Relaxed structures from a DFT study of Na on Ge's site in Ge4SeS3 (P-1)

They can include metastable forms and reference structures, such as a clean host or a free molecule. Learned potentials proposed many of the starting structures, and made any amorphous part.

A periodic cell (Ge31NaS24Se8, charge -1), relaxed in r2SCAN+rVV10:
64
Lattice="2.3529 -11.3034 -0.0003 -11.5463 -0.0593 -0.0006 -3.515 2.8268 -10.6645" pbc="T T T"
Ge -6.889 -7.412 -9.452
Ge -1.105 -7.348 -9.504
Ge -10.359 -4.624 -9.469
Ge -8.037 -1.791 -9.405
Ge -11.477 1.031 -9.398
Ge -2.193 -1.782 -9.305
Ge -5.675 1.072 -9.344
S -12.694 -5.043 -9.221
Ge -4.505 -4.66 -9.23
S -9.261 -7.854 -9.136
S -3.486 -7.814 -9.096
S -6.959 -5.007 -9.098
S -10.418 -2.188 -9.097
S -4.595 -2.203 -9.087
S -13.849 0.618 -9.105
S -8.068 0.632 -9.08
S -9.84 -5.029 -7.088
Se -6.404 -7.811 -6.963
Se -0.609 -7.714 -7.001
S -5.134 0.626 -7.005
S -10.936 0.659 -7.04
S -4.145 -5.003 -6.94
Se -7.52 -2.162 -6.925
Se -1.781 -2.042 -6.856
Ge -9.667 -7.408 -6.766
Ge -3.917 -7.333 -6.708
Ge -7.429 -4.694 -6.738
Ge -4.984 -1.793 -6.745
Ge -10.873 -1.739 -6.715
Ge -8.58 0.997 -6.73
Ge -2.755 1.008 -6.733
Na -1.404 -4.823 -6.436
Ge -9.929 -9.538 -3.984
Ge -4.148 -9.502 -3.985
Ge -7.704 -6.762 -3.975
Ge -5.289 -3.884 -4.016
Ge -8.875 -1.122 -3.974
Ge -3.066 -1.114 -4.004
Ge -1.881 -6.747 -3.897
Ge -11.061 -3.929 -3.916
Se -5.173 -6.401 -3.751
S -7.556 -9.165 -3.676
S -1.773 -9.127 -3.656
Se -10.915 -6.444 -3.655
S -2.923 -3.509 -3.665
Se -12.119 -0.766 -3.744
Se -6.366 -0.724 -3.742
S -8.718 -3.522 -3.646
S -4.637 -9.16 -1.61
S 1.165 -9.192 -1.606
S -8.019 -6.348 -1.585
S -2.297 -6.328 -1.566
S -5.782 -3.517 -1.623
S -0.008 -3.508 -1.59
S -9.27 -0.685 -1.596
S -3.486 -0.675 -1.618
Ge -7.024 -9.571 -1.31
Ge -1.222 -9.567 -1.282
Ge -8.154 -3.933 -1.274
Ge -2.4 -3.906 -1.293
Ge -5.849 -1.106 -1.254
Ge -4.693 -6.745 -1.238
Ge -11.638 -1.135 -1.23
Ge -10.357 -6.855 -1.065

A periodic cell (Ge31NaS24Se8, charge +1), relaxed in r2SCAN+rVV10:
64
Lattice="2.3529 -11.3034 -0.0003 -11.5463 -0.0593 -0.0006 -3.515 2.8268 -10.6645" pbc="T T T"
Ge -4.734 -4.489 -9.771
Ge -6.812 -7.393 -9.425
Ge -1.082 -7.439 -9.441
Ge -8.059 -1.801 -9.384
Ge -11.44 1.074 -9.396
Ge -10.623 -4.506 -9.267
Ge -2.224 -1.738 -9.348
Ge -5.579 0.81 -9.332
S -3.358 -8.09 -9.172
S -9.179 -7.808 -9.116
S -4.654 -2.159 -9.129
S -8.007 0.605 -9.072
S -13.831 0.663 -9.095
S -6.993 -4.984 -9.046
S -10.472 -2.164 -9.048
S -1.702 -5.115 -8.898
S -3.429 -5.146 -7.592
Se -0.546 -7.757 -6.967
Se -6.2 -7.737 -6.965
S -9.848 -4.998 -7.046
S -5.073 0.509 -6.96
S -10.899 0.736 -7.033
Ge -3.635 -7.525 -6.875
Se -7.565 -2.121 -6.901
Se -1.816 -2.007 -6.879
Ge -9.594 -7.424 -6.768
Ge -7.462 -4.613 -6.677
Ge -4.985 -1.896 -6.728
Ge -2.669 0.92 -6.705
Ge -8.512 1.027 -6.716
Ge -10.907 -1.645 -6.628
Na -1.118 -4.717 -6.107
Ge -9.913 -9.519 -3.99
Ge -4.136 -9.541 -4.009
Ge -3.067 -1.113 -4.006
Ge -7.748 -6.754 -3.934
Ge -2 -6.793 -3.89
Ge -5.355 -3.85 -3.9
Ge -8.85 -1.105 -3.947
Ge -11.072 -3.817 -3.825
S -7.545 -9.146 -3.679
S -1.757 -9.148 -3.679
Se -11.033 -6.392 -3.744
Se -5.239 -6.375 -3.702
S -2.95 -3.521 -3.667
Se -12.111 -0.742 -3.736
Se -6.343 -0.75 -3.721
S -8.724 -3.516 -3.606
S -4.613 -9.189 -1.642
S 1.14 -9.123 -1.622
S -9.253 -0.673 -1.576
S -3.449 -0.698 -1.628
S -8.146 -6.347 -1.547
S -2.411 -6.321 -1.53
S -5.795 -3.529 -1.544
S -0.04 -3.472 -1.53
Ge -7.007 -9.559 -1.322
Ge -1.227 -9.595 -1.336
Ge 1.027 -6.713 -1.263
Ge -2.467 -3.85 -1.302
Ge -4.792 -6.815 -1.226
Ge -8.197 -3.921 -1.232
Ge -11.62 -1.089 -1.233
Ge -5.822 -1.096 -1.219

A periodic cell (Ge31NaS24Se8, charge -1), relaxed in r2SCAN+rVV10 with forces of up to 0.10 eV/Å left:
64
Lattice="2.3529 -11.3034 -0.0003 -11.5463 -0.0593 -0.0006 -3.515 2.8268 -10.6645" pbc="T T T"
Na -12.459 -7.573 -9.669
Ge -6.862 -7.473 -9.361
Ge -10.353 -4.578 -9.374
Ge -8.044 -1.768 -9.404
Ge -2.23 -1.72 -9.383
Ge -5.772 1.097 -9.369
Ge -4.474 -4.641 -9.34
Ge -11.508 1.044 -9.305
S -3.604 -7.875 -9.161
S -6.881 -5.046 -9.073
S -12.669 -4.883 -9.139
S -10.397 -2.156 -9.07
S -4.602 -2.207 -9.085
S -9.285 -7.862 -9.013
S -8.147 0.615 -9.05
S -13.881 0.677 -9.017
S -3.943 -5.057 -7.018
S -9.772 -5.017 -7
S -10.969 0.632 -6.956
S -5.2 0.65 -7.002
Se -6.381 -7.799 -6.875
Se -7.505 -2.164 -6.93
Se -1.768 -2.079 -6.905
Se -0.624 -7.734 -6.842
Ge -3.798 -7.489 -6.844
Ge -1.549 -4.646 -6.822
Ge -7.397 -4.692 -6.722
Ge -10.807 -1.769 -6.698
Ge -4.995 -1.743 -6.731
Ge -8.594 0.989 -6.678
Ge -9.7 -7.42 -6.636
Ge -2.838 1.093 -6.625
Ge -9.928 -9.526 -3.951
Ge -4.12 -9.52 -3.99
Ge -1.856 -6.786 -4.042
Ge -7.673 -6.746 -3.965
Ge -11.065 -3.935 -3.996
Ge -5.302 -3.879 -3.984
Ge -8.827 -1.156 -4.019
Ge -3.109 -1.103 -3.983
Se -12.134 -0.766 -3.763
Se -6.333 -0.746 -3.754
S -7.537 -9.164 -3.672
Se -10.914 -6.434 -3.669
Se -5.162 -6.393 -3.728
S -8.697 -3.549 -3.672
S -2.941 -3.502 -3.67
S -1.763 -9.171 -3.621
S -9.239 -0.726 -1.656
S -4.646 -9.187 -1.613
S 1.165 -9.151 -1.568
S -8.047 -6.347 -1.57
S -2.299 -6.32 -1.61
S -5.786 -3.524 -1.607
S -0.022 -3.475 -1.617
S -3.479 -0.686 -1.597
Ge -6.996 -9.598 -1.364
Ge -8.172 -3.926 -1.296
Ge -2.423 -3.918 -1.3
Ge -11.632 -1.162 -1.316
Ge -1.215 -9.573 -1.24
Ge -10.412 -6.79 -1.154
Ge -4.659 -6.751 -1.23
Ge -5.857 -1.107 -1.248

A periodic cell (Ge31NaS24Se8, charge +1), relaxed in r2SCAN+rVV10 with forces of up to 0.13 eV/Å left:
64
Lattice="2.3529 -11.3034 -0.0003 -11.5463 -0.0593 -0.0006 -3.515 2.8268 -10.6645" pbc="T T T"
Na -12.575 -7.726 -9.955
Ge -2.332 -1.697 -9.487
Ge -6.726 -7.481 -9.388
Ge -8.057 -1.824 -9.389
Ge -11.442 1.015 -9.376
Ge -5.848 1.145 -9.428
Ge -4.426 -4.588 -9.34
Ge -10.161 -4.782 -9.162
S -13.893 0.721 -9.155
S -9.182 -7.89 -9.069
S -3.645 -7.823 -9.118
S -6.782 -5.046 -9.059
S -4.673 -2.137 -9.117
S -10.416 -2.349 -9.029
S -8.188 0.589 -9.041
S -12.444 -5.44 -8.466
Se -0.521 -7.282 -7.066
S -4.033 -4.978 -6.954
Se -1.839 -1.954 -6.969
S -10.99 0.58 -7.017
S -5.175 0.709 -7.047
Se -6.396 -7.814 -6.874
S -9.483 -5.105 -6.878
Se -7.487 -2.177 -6.915
Ge -2.911 1.313 -6.924
Ge -3.833 -7.434 -6.791
Ge -4.987 -1.706 -6.752
Ge -9.501 -7.485 -6.711
Ge -7.13 -4.691 -6.665
Ge -10.845 -1.813 -6.701
Ge -8.627 0.955 -6.669
Ge -1.817 -4.404 -6.251
Ge -9.903 -9.567 -3.993
Ge -4.163 -9.504 -4.012
Ge -11.024 -3.941 -4.008
Ge -5.391 -3.858 -3.954
Ge -8.811 -1.209 -4.045
Ge -3.126 -1.028 -4.005
Ge -7.685 -6.795 -3.916
Ge -1.981 -6.679 -3.901
Se -12.124 -0.813 -3.822
Se -6.326 -0.738 -3.783
S -7.519 -9.221 -3.686
S -1.806 -9.075 -3.704
Se -10.983 -6.45 -3.737
Se -5.19 -6.383 -3.709
S -8.66 -3.61 -3.661
S -3.003 -3.428 -3.696
S -9.226 -0.782 -1.689
S -4.638 -9.196 -1.63
S 1.136 -9.146 -1.619
S -5.804 -3.514 -1.581
S -0.039 -3.518 -1.638
S -3.5 -0.62 -1.64
S -8.081 -6.416 -1.549
S -2.334 -6.282 -1.538
Ge -6.984 -9.653 -1.385
Ge -11.628 -1.205 -1.41
Ge -1.253 -9.513 -1.334
Ge -10.461 -6.795 -1.275
Ge -8.183 -3.971 -1.287
Ge -2.443 -3.864 -1.295
Ge -5.885 -1.081 -1.278
Ge -4.718 -6.767 -1.216

A periodic cell (Ge31NaS24Se8, charge -1), relaxed in r2SCAN+rVV10:
64
Lattice="2.3529 -11.3034 -0.0003 -11.5463 -0.0593 -0.0006 -3.515 2.8268 -10.6645" pbc="T T T"
Ge -1.113 -7.364 -9.539
Ge -6.864 -7.419 -9.379
Ge -10.295 -4.637 -9.36
Ge -8.036 -1.792 -9.431
Ge -2.243 -1.733 -9.42
Ge -11.495 1.014 -9.37
Ge -5.735 1.046 -9.439
Ge -4.524 -4.589 -9.3
S -9.199 -7.853 -9.062
S -3.467 -7.832 -9.119
S -12.691 -5.011 -9.076
S -10.407 -2.218 -9.075
S -4.623 -2.206 -9.061
S -8.115 0.628 -9.081
S -6.931 -4.992 -9.004
S -13.87 0.613 -9.038
S -5.209 0.659 -7.053
Se -0.589 -7.743 -7.006
S -9.791 -5.023 -6.985
S -3.974 -5.017 -6.989
S -10.95 0.617 -7.011
Se -6.347 -7.812 -6.935
Se -7.539 -2.131 -6.925
Se -1.755 -2.106 -6.921
Ge -9.652 -7.429 -6.676
Ge -3.818 -7.437 -6.731
Ge -1.59 -4.631 -6.684
Ge -10.802 -1.775 -6.695
Ge -5.036 -1.721 -6.673
Ge -8.573 0.96 -6.693
Ge -7.427 -4.645 -6.645
Ge -2.854 1.057 -6.63
Ge -4.101 -9.53 -4.079
Ge -1.904 -6.797 -4.059
Ge -7.676 -6.777 -3.989
Ge -5.287 -3.886 -4
Ge -11.114 -3.91 -3.943
Ge -8.864 -1.096 -3.927
Ge -9.935 -9.496 -3.833
S -1.795 -9.139 -3.83
Se -5.158 -6.407 -3.796
Ge -3.136 -1.099 -3.83
S -7.515 -9.172 -3.703
Se -10.935 -6.429 -3.742
S -8.742 -3.503 -3.662
S -2.92 -3.539 -3.687
Se -6.348 -0.754 -3.744
Se -12.148 -0.744 -3.741
S -4.573 -9.173 -1.683
S -2.296 -6.393 -1.649
S -8.025 -6.327 -1.617
S -5.798 -3.577 -1.627
S -0.051 -3.478 -1.585
S -9.276 -0.667 -1.573
S 1.303 -9.112 -1.507
S -3.468 -0.842 -1.51
Ge -6.99 -9.534 -1.351
Ge -4.655 -6.779 -1.314
Ge -8.167 -3.935 -1.326
Ge -2.444 -3.936 -1.332
Ge -11.667 -1.107 -1.275
Ge -10.378 -6.839 -1.238
Ge -5.779 -1.166 -1.24
Na -1.418 -9.42 -1.134

A periodic cell (Ge31NaS24Se8, charge +1), relaxed in r2SCAN+rVV10 with forces of up to 0.14 eV/Å left:
64
Lattice="2.3529 -11.3034 -0.0003 -11.5463 -0.0593 -0.0006 -3.515 2.8268 -10.6645" pbc="T T T"
Ge -8.054 -1.75 -9.465
Ge -2.244 -1.776 -9.478
Ge -6.884 -7.378 -9.351
Ge -1.076 -7.433 -9.392
Ge -11.436 1.03 -9.381
Ge -10.297 -4.662 -9.304
Ge -5.701 1.042 -9.344
Ge -4.551 -4.556 -9.212
S -3.446 -7.845 -9.069
S -10.418 -2.221 -9.092
S -4.631 -2.171 -9.103
S -13.838 0.575 -9.122
S -8.091 0.687 -9.104
S -9.218 -7.845 -9.036
S -12.689 -5.096 -8.973
S -6.965 -4.951 -8.97
Se -7.571 -2.092 -6.964
S -10.94 0.6 -7.026
S -5.145 0.646 -7.019
Se -0.565 -7.857 -6.877
Se -6.367 -7.768 -6.908
S -9.823 -5.032 -6.942
S -4.043 -4.953 -6.931
Se -1.729 -2.176 -6.924
Ge -2.742 0.935 -6.757
Ge -3.861 -7.392 -6.693
Ge -10.753 -1.798 -6.724
Ge -5.064 -1.748 -6.736
Ge -8.578 0.988 -6.73
Ge -9.621 -7.446 -6.642
Ge -1.646 -4.684 -6.621
Ge -7.466 -4.606 -6.611
Ge -2.94 -1.32 -4.37
Ge -4.021 -9.541 -3.983
Ge -7.628 -6.761 -4.01
Ge -5.259 -3.85 -3.996
Ge -9.081 -1.067 -4.017
Ge -9.886 -9.494 -3.855
Ge -11.147 -3.903 -3.932
Se -6.596 -0.713 -3.87
Ge -1.83 -6.955 -3.809
S -7.452 -9.164 -3.714
Se -10.973 -6.436 -3.71
Se -5.134 -6.352 -3.724
S -2.846 -3.659 -3.678
S -8.785 -3.466 -3.711
Se -12.126 -0.764 -3.748
S -1.682 -9.846 -3.43
S -3.725 -0.224 -2.132
S -4.575 -9.171 -1.656
S -5.785 -3.392 -1.663
S -8.001 -6.261 -1.641
S 0.008 -3.511 -1.559
S -9.362 -0.651 -1.619
S 1.418 -9.108 -1.519
S -2.281 -6.402 -1.539
Ge -8.173 -3.854 -1.373
Ge -6.016 -0.957 -1.43
Ge -7.057 -9.516 -1.349
Ge -2.357 -3.928 -1.295
Ge -10.305 -6.835 -1.2
Ge -4.69 -6.782 -1.24
Ge -0.157 -1.06 -1.235
Na -1.229 -9.195 -0.746

A periodic cell (Ge71NaS54Se18, charge -1), relaxed in r2SCAN+rVV10:
144
Lattice="6.8548 8.5378 -10.6638 6.9353 8.5062 10.6651 10.3842 -8.4173 -10.6642" pbc="T T T"
Ge 14.566 1.165 -17.392
Ge 14.312 -0.924 -14.735
Ge 16.505 1.799 -14.722
Ge 13.107 4.722 -14.648
Ge 18.864 4.729 -14.624
S 16.605 -0.533 -14.463
Se 13.245 2.196 -14.436
S 15.473 5.082 -14.337
S 21.234 5.135 -14.333
S 11.502 -3.423 -12.255
S 13.817 -0.603 -12.318
S 10.338 2.224 -12.266
S 16.095 2.204 -12.307
S 12.606 5.026 -12.275
S 18.368 5.07 -12.261
Ge 11.432 -0.997 -11.977
Ge 13.731 1.795 -11.959
Ge 10.222 4.639 -11.983
Ge 15.987 4.627 -11.98
Ge 12.543 7.442 -11.929
Ge 18.297 7.486 -11.913
Ge 10.499 -7.34 -9.457
Ge 12.834 -4.529 -9.386
Ge 9.323 -1.681 -9.439
Ge 15.071 -1.651 -9.358
Ge 11.652 1.135 -9.359
Ge 8.145 3.971 -9.415
Ge 13.914 3.988 -9.423
Ge 19.701 4.017 -9.441
Ge 10.458 6.782 -9.361
Ge 16.232 6.812 -9.38
Ge 22.021 6.837 -9.385
Ge 17.406 1.178 -9.306
S 10.442 -4.922 -9.095
S 12.732 -2.091 -9.082
S 9.262 0.733 -9.078
S 11.54 3.555 -9.082
S 17.314 3.566 -9.081
S 8.079 6.379 -9.055
S 13.847 6.408 -9.08
S 19.631 6.438 -9.093
S 10.362 9.204 -9.08
S 16.135 9.228 -9.092
S 21.914 9.262 -9.095
S 15.007 0.779 -9.01
S 7.582 -4.971 -7.025
S 6.398 0.68 -7.015
S 12.143 0.712 -6.989
S 5.2 6.341 -7.024
S 10.99 6.361 -7.007
S 16.764 6.395 -7.023
Se 7.44 9.237 -6.969
Se 18.994 9.269 -6.958
Se 9.799 -2.082 -6.948
Se 8.623 3.575 -6.931
Se 14.391 3.621 -6.925
Se 13.221 9.254 -6.945
Ge 9.954 -4.615 -6.716
Ge 6.517 -1.725 -6.731
Ge 12.298 -1.692 -6.701
Ge 8.768 1.047 -6.704
Ge 14.503 1.1 -6.654
Ge 5.356 3.945 -6.702
Ge 11.129 3.962 -6.708
Ge 16.9 4.002 -6.704
Ge 7.563 6.716 -6.658
Ge 13.359 6.726 -6.706
Ge 19.143 6.745 -6.716
Ge 9.944 9.608 -6.702
Ge 15.726 9.662 -6.726
Ge 8.459 -1.052 -3.952
Ge 14.226 -1.001 -3.955
Ge 5.072 1.82 -3.983
Ge 16.598 1.924 -3.967
Ge 15.44 7.575 -3.957
Ge 11.916 10.29 -3.961
Ge 17.674 10.309 -3.972
Ge 14.26 13.214 -3.975
Ge 10.804 1.89 -3.948
Ge 13.04 4.669 -3.94
Ge 18.872 4.679 -3.95
Se 5.204 -0.712 -3.756
Ge 7.239 4.614 -3.821
Ge 9.652 7.576 -3.834
Se 8.641 10.633 -3.753
Se 14.426 10.697 -3.754
Se 10.967 -0.645 -3.736
Se 16.737 -0.604 -3.746
S 7.438 2.161 -3.695
S 13.181 2.258 -3.658
S 18.969 2.267 -3.671
Se 4.049 4.955 -3.744
Se 9.77 5.025 -3.714
Se 15.562 5.046 -3.734
S 12.08 7.894 -3.691
S 17.817 7.914 -3.67
S 16.63 13.565 -3.68
S 2.282 -0.673 -1.603
S 8.053 -0.658 -1.594
S 13.821 -0.598 -1.591
S 4.555 2.094 -1.617
S 10.312 2.208 -1.589
S 16.106 2.234 -1.601
S 12.639 5.071 -1.581
S 14.955 7.884 -1.599
S 11.539 10.729 -1.601
S 13.767 13.533 -1.607
S 6.889 4.86 -1.506
S 9.314 7.88 -1.517
Ge 2.187 1.747 -1.323
Ge 7.911 1.796 -1.333
Ge 13.716 1.828 -1.31
Ge 4.582 4.521 -1.251
Ge 10.251 4.636 -1.258
Ge 16.062 4.656 -1.253
Ge 12.533 7.508 -1.33
Ge 9.166 10.209 -1.256
Ge 14.898 10.293 -1.264
Ge 11.383 13.123 -1.318
Ge 13.703 15.943 -1.264
Na 6.597 7.587 -1.091
Ge 5.877 1.103 1.231
Ge 11.652 1.139 1.224
Ge 8.176 3.945 1.234
Ge 10.452 6.826 1.161
Ge 13.989 3.957 1.282
Ge 12.816 9.618 1.289
S 8.081 6.37 1.549
S 5.799 3.519 1.595
S 11.606 3.551 1.58
S 13.891 6.378 1.57
S 10.425 9.236 1.592
S 12.706 12.036 1.589
S 8.728 3.52 3.619
S 2.957 3.474 3.651
Se 10.95 6.394 3.683
S 7.565 9.165 3.672
Se 9.785 12.046 3.721
Se 5.19 6.36 3.75
Ge 11.093 3.878 3.943
Ge 7.714 6.745 3.922
Ge 5.324 3.822 3.966
Ge 9.949 9.525 3.965
Ge 9.635 7.425 6.695

A periodic cell (Ge31NaS24Se8, charge -1), relaxed in HSE06:
64
Lattice="2.3529 -11.3034 -0.0003 -11.5463 -0.0593 -0.0006 -3.515 2.8268 -10.6645" pbc="T T T"
Ge -1.124 -7.358 -9.52
Ge -6.888 -7.412 -9.363
Ge -10.304 -4.626 -9.359
Ge -8.052 -1.783 -9.425
Ge -2.253 -1.728 -9.416
Ge -11.498 1.014 -9.373
Ge -5.743 1.048 -9.431
Ge -4.539 -4.576 -9.293
S -9.214 -7.857 -9.057
S -3.473 -7.835 -9.102
S -12.694 -5.008 -9.071
S -10.416 -2.213 -9.064
S -4.629 -2.2 -9.056
S -8.119 0.632 -9.076
S -6.939 -4.986 -9
S -13.873 0.618 -9.041
S -5.208 0.661 -7.056
Se -0.596 -7.741 -6.996
S -9.795 -5.023 -6.998
S -3.978 -5.016 -6.998
S -10.953 0.619 -7.023
Se -6.355 -7.806 -6.926
Se -7.55 -2.129 -6.928
Se -1.769 -2.104 -6.924
Ge -9.656 -7.421 -6.681
Ge -3.83 -7.427 -6.731
Ge -7.437 -4.645 -6.652
Ge -1.6 -4.629 -6.695
Ge -10.816 -1.769 -6.695
Ge -5.045 -1.717 -6.679
Ge -8.585 0.963 -6.703
Ge -2.856 1.052 -6.653
Ge -4.099 -9.523 -4.077
Ge -1.898 -6.8 -4.061
Ge -7.663 -6.791 -3.978
Ge -5.276 -3.887 -3.984
Ge -11.105 -3.909 -3.94
Ge -8.854 -1.107 -3.933
Ge -9.923 -9.492 -3.82
S -1.799 -9.136 -3.84
Se -5.15 -6.411 -3.802
Ge -3.131 -1.11 -3.818
S -7.507 -9.177 -3.69
Se -10.926 -6.429 -3.748
S -8.737 -3.51 -3.655
S -2.916 -3.544 -3.679
Se -6.34 -0.753 -3.746
Se -12.148 -0.739 -3.729
S -4.574 -9.18 -1.69
S -2.286 -6.38 -1.662
S -8.015 -6.328 -1.623
S -5.796 -3.586 -1.629
S -0.039 -3.482 -1.592
S -9.269 -0.674 -1.587
S 1.327 -9.104 -1.505
S -3.467 -0.857 -1.506
Ge -6.98 -9.548 -1.349
Ge -10.367 -6.838 -1.254
Ge -4.637 -6.789 -1.327
Ge -8.16 -3.942 -1.33
Ge -2.427 -3.935 -1.336
Ge -5.771 -1.177 -1.254
Ge -11.65 -1.117 -1.277
Na -1.401 -9.426 -1.131

A periodic cell (Ge31NaS24Se8, net moment 1 μB), relaxed in HSE06:
64
Lattice="2.3529 -11.3034 -0.0003 -11.5463 -0.0593 -0.0006 -3.515 2.8268 -10.6645" pbc="T T T"
Ge -1.092 -7.375 -9.515
Ge -6.85 -7.427 -9.363
Ge -10.265 -4.639 -9.365
Ge -8.031 -1.782 -9.445
Ge -2.24 -1.726 -9.434
Ge -11.494 1.005 -9.38
Ge -5.736 1.039 -9.445
Ge -4.488 -4.589 -9.298
S -9.188 -7.867 -9.061
S -3.45 -7.84 -9.112
S -10.372 -2.237 -9.051
S -8.111 0.621 -9.082
S -12.639 -5.026 -9.046
S -6.878 -4.999 -8.984
S -4.587 -2.217 -9.032
S -13.861 0.599 -9.035
S -5.203 0.659 -7.061
Se -0.574 -7.758 -7.001
S -9.752 -5.044 -7.021
S -3.933 -5.036 -7.007
Se -7.513 -2.149 -6.961
Se -1.724 -2.14 -6.956
S -10.937 0.596 -7.032
Se -6.333 -7.823 -6.929
Ge -3.8 -7.454 -6.746
Ge -9.628 -7.447 -6.697
Ge -7.404 -4.654 -6.651
Ge -1.564 -4.653 -6.678
Ge -10.786 -1.781 -6.684
Ge -5.026 -1.707 -6.659
Ge -8.57 0.944 -6.696
Ge -2.856 1.042 -6.625
Ge -4.111 -9.503 -4.087
Ge -1.897 -6.796 -4.088
Ge -7.666 -6.782 -4.02
Ge -11.13 -3.891 -3.958
Ge -5.302 -3.866 -4.017
S -1.806 -9.123 -3.855
Ge -8.885 -1.077 -3.927
Ge -9.928 -9.473 -3.847
Se -5.168 -6.376 -3.769
Ge -3.154 -1.082 -3.828
S -7.511 -9.163 -3.7
Se -10.95 -6.401 -3.724
S -2.949 -3.516 -3.67
Se -12.163 -0.725 -3.742
Se -6.369 -0.73 -3.741
S -8.774 -3.48 -3.636
S -4.58 -9.15 -1.692
S -2.316 -6.351 -1.689
S -8.038 -6.306 -1.656
S -5.832 -3.561 -1.663
S -0.089 -3.464 -1.62
S -9.302 -0.652 -1.591
S 1.337 -9.093 -1.515
S -3.492 -0.858 -1.513
Ge -6.995 -9.52 -1.357
Ge -4.644 -6.777 -1.312
Ge -8.177 -3.935 -1.331
Ge -2.453 -3.923 -1.343
Ge -5.799 -1.16 -1.252
Ge -0.14 -1.036 -1.291
Na -1.387 -9.422 -1.167
Ge -10.362 -6.835 -1.242

A periodic cell (Ge31NaS24Se8, charge +1), relaxed in HSE06:
64
Lattice="2.3529 -11.3034 -0.0003 -11.5463 -0.0593 -0.0006 -3.515 2.8268 -10.6645" pbc="T T T"
Ge -2.259 -1.762 -9.464
Ge -8.075 -1.746 -9.452
Ge -1.081 -7.416 -9.39
Ge -11.449 1.03 -9.378
Ge -6.91 -7.368 -9.334
Ge -10.303 -4.65 -9.304
Ge -5.719 1.048 -9.333
Ge -4.575 -4.531 -9.197
S -3.446 -7.846 -9.056
S -10.433 -2.216 -9.079
S -4.643 -2.157 -9.101
S -13.847 0.585 -9.12
S -8.105 0.689 -9.098
S -9.233 -7.848 -9.035
S -12.693 -5.079 -8.972
S -6.979 -4.944 -8.972
S -9.82 -5.029 -6.955
Se -7.579 -2.092 -6.961
S -10.946 0.605 -7.036
S -5.147 0.644 -7.027
Se -0.572 -7.85 -6.884
Se -6.381 -7.772 -6.901
S -4.041 -4.957 -6.935
Se -1.738 -2.17 -6.927
Ge -2.754 0.941 -6.77
Ge -9.627 -7.438 -6.653
Ge -3.873 -7.389 -6.695
Ge -10.761 -1.789 -6.72
Ge -5.073 -1.743 -6.74
Ge -8.587 0.986 -6.733
Ge -1.653 -4.686 -6.633
Ge -7.469 -4.607 -6.62
Ge -2.924 -1.315 -4.369
Ge -4.029 -9.559 -3.966
Ge -7.614 -6.773 -4.004
Ge -5.253 -3.852 -3.979
Ge -9.059 -1.078 -4.013
Ge -11.139 -3.885 -3.933
Se -6.58 -0.726 -3.857
Ge -9.872 -9.485 -3.849
Ge -1.815 -6.972 -3.797
Se -12.112 -0.758 -3.755
S -7.448 -9.167 -3.706
Se -10.962 -6.428 -3.711
Se -5.122 -6.357 -3.74
S -2.846 -3.647 -3.673
S -8.781 -3.472 -3.696
S -1.691 -9.859 -3.437
S -3.742 -0.224 -2.157
S -4.586 -9.187 -1.654
S -5.784 -3.395 -1.662
S -7.983 -6.274 -1.648
S 0.013 -3.506 -1.568
S -9.338 -0.654 -1.631
S 1.438 -9.111 -1.519
S -2.271 -6.401 -1.548
Ge -8.166 -3.875 -1.371
Ge -6.013 -0.97 -1.422
Ge -7.047 -9.525 -1.347
Ge -4.672 -6.8 -1.266
Ge -2.34 -3.936 -1.302
Ge -0.127 -1.058 -1.254
Ge -10.288 -6.846 -1.213
Na -1.207 -9.222 -0.73

A periodic cell (Ge31NaS24Se8, charge -1), relaxed in DD-RSH-CAM:
64
Lattice="2.3529 -11.3034 -0.0003 -11.5463 -0.0593 -0.0006 -3.515 2.8268 -10.6645" pbc="T T T"
Ge -1.128 -7.358 -9.533
Ge -6.889 -7.412 -9.371
Ge -10.302 -4.629 -9.363
Ge -8.053 -1.784 -9.435
Ge -2.254 -1.728 -9.426
Ge -11.497 1.013 -9.379
Ge -5.743 1.047 -9.437
Ge -4.539 -4.579 -9.297
S -9.216 -7.857 -9.059
S -3.476 -7.836 -9.104
S -12.695 -5.006 -9.076
S -10.418 -2.214 -9.067
S -4.631 -2.201 -9.059
S -8.121 0.633 -9.081
S -6.942 -4.984 -9.003
S -13.874 0.62 -9.046
S -5.208 0.661 -7.056
Se -0.598 -7.739 -6.999
S -9.795 -5.022 -6.994
S -3.977 -5.017 -6.997
S -10.953 0.618 -7.023
Se -6.358 -7.804 -6.926
Se -7.552 -2.126 -6.929
Se -1.772 -2.102 -6.925
Ge -9.653 -7.422 -6.675
Ge -3.828 -7.429 -6.726
Ge -1.597 -4.631 -6.692
Ge -10.815 -1.77 -6.691
Ge -5.043 -1.718 -6.674
Ge -8.583 0.962 -6.7
Ge -7.436 -4.646 -6.648
Ge -2.854 1.051 -6.65
Ge -4.1 -9.523 -4.081
Ge -1.898 -6.8 -4.066
Ge -7.667 -6.789 -3.983
Ge -5.278 -3.885 -3.988
Ge -11.108 -3.908 -3.942
Ge -8.857 -1.105 -3.937
Ge -9.926 -9.492 -3.822
S -1.797 -9.138 -3.84
Se -5.149 -6.412 -3.802
Ge -3.131 -1.109 -3.822
S -7.509 -9.177 -3.69
Se -10.923 -6.432 -3.746
S -8.738 -3.509 -3.655
S -2.915 -3.542 -3.679
Se -6.337 -0.755 -3.745
Se -12.144 -0.742 -3.73
S -4.573 -9.182 -1.688
S -2.283 -6.38 -1.66
S -8.015 -6.327 -1.62
S -5.795 -3.585 -1.624
S -0.037 -3.483 -1.587
S -9.267 -0.674 -1.583
S 1.323 -9.11 -1.501
S -3.461 -0.85 -1.504
Ge -6.982 -9.546 -1.343
Ge -4.635 -6.789 -1.319
Ge -8.162 -3.939 -1.323
Ge -2.428 -3.932 -1.329
Ge -11.648 -1.117 -1.269
Ge -10.367 -6.841 -1.243
Ge -5.766 -1.174 -1.243
Na -1.401 -9.425 -1.134
